Calculated properties

Crystal & Case & Theory & Remark & Atomic charge of Al from Bader analysis [e] & Total ligand charge by Bader partitioning [e] & Outward displacement of the Al atom [Å] & Shortest Al–surface bond length [Å] & Number of bonds still linking the Al atom to the surface \\
\hline
fluorinated α-Al2O3(0001), with 15.3 F per nm² & top Al atom (originally bonded to 3 O and 3 F) carrying 3 dmae (the surface has 3 F fewer; dmae = 2-dimethylaminoethoxide), 1.37 nm² cell & r²SCAN+rVV10 & a state may be metastable; crowded by its periodic images & 2.60 & -2.48 & 0.12 & 1.97 & 3 \\
6-fold site of α-AlF$_{3}$(01$\bar{1}$2) & top Al atom (originally bonded to 6 F) carrying 3 H (the surface has 3 F fewer), A = 1.92 nm² per surface cell & r²SCAN+rVV10 & - & 2.50 & -2.27 & 0.05 & 1.85 & 3 \\